reaction H2O2* → 2 OH* on Ir(111) precovered with 1.9 (MeCp) per nm², A = 1.61 nm² / harmonic transition-state theory on rev-vdW-DF2 (remark: this method missed its lab check on clean surfaces' barriers; any barrier to entering the layer is left out; no saddle was found on the path) / log10 γ (reaction probability per gas-phase collision with the surface, no blocking by the layer, 300 °C): 0.0
reaction Rh(EtCp)(cod)* → Rh(cyclo[C(CHCH3)CHCHCHCH])(cod)* + H* on Rh(211), cod: 1,5-cyclooctadiene / harmonic transition-state theory on RPBE//rev-vdW-DF2 / log10 of the reactive sticking probability at 300 °C: -13.7